a Si dangling bond with three O back-bonds near the nitrided SiO2/Si0.75Ge0.25(110) interface, with the Si0.75Ge0.25 strained to Si (6.1 Å into the amorphous SiO2 from interface 1, total charge 0, reaction: Si• + HF → Si-F + H) was studied in RPBE (remark: one path at one site in one model; the released atom ends up bonded, not free; the reactants have a lower arrangement; not checked against measurements), where its forward activation energy equals 0.91 eV and its ΔE = E_final − E_initial equals -1.48 eV.

Within HISS, the nitrogen dangling bond with two Si back-bond neighbors near the interface between nitrided SiO2 and Si(110) (0.3 Å into the amorphous SiO2 from interface 2, total charge -1, reaction: N-H + H in a bond of the channel → bare N + H2) (remark: one path at one site in one model; the bonds that change differ from those named; not checked against measurements) is found to have a forward activation energy of 1.40 eV, a reverse barrier of 0.76 eV and a ΔE = E_final − E_initial of 0.64 eV.

a regular Si-Si bond near the interface of SiO2 on relaxed Si0.5Ge0.5(001) (0.7 Å into the Si0.5Ge0.5 from interface 2, total charge 0, reaction: Si-Si + H2 → Si-H + H-Si) was studied in DFT-r2SCAN (remark: one path at one site in one model; not checked against measurements), where its forward activation energy equals 1.99 eV, its reverse barrier equals 1.09 eV and its ΔE = E_final − E_initial equals 0.90 eV.

a normally bonded Ge-Ge pair close to the interface in GeO2-on-Ge(001) model 2 (0.0 Å into the Ge from interface 1, total charge 0, reaction: Ge-Ge + HF → Ge-F + H-Ge) was studied in HISS (remark: one path at one site in one model; may include a change elsewhere in the stack; not checked against measurements), where its forward activation energy equals 2.09 eV.

Within DFT-HSE06, a Si dangling bond with three Si back-bonds in the near-interface region of Si(001) covered by HfSiO4 (0.5 Å into the Si from interface 2, the lower (001) face of Si against HfSiO4, total charge 0, reaction: Si-H + HF → Si-F + H2) (remark: one path at one site in one model; not checked against measurements) is found to have a forward activation energy of 1.52 eV, a reverse barrier of 1.93 eV and a ΔE = E_final − E_initial of -0.41 eV.

an O vacancy near the o-Hf0.5Zr0.5O2(100)/a-SiO2 interface (0.3 Å into the orthorhombic Hf0.5Zr0.5O2 from interface 2, total charge 0, reaction: the O vacancy + H2 → 2 H on its cations) was studied in DFT-HSE06 (remark: one path at one site in one model; an end point may not be fully relaxed; not checked against measurements), where its forward activation energy equals 0.93 eV, its reverse barrier equals 1.41 eV and its ΔE = E_final − E_initial equals -0.49 eV.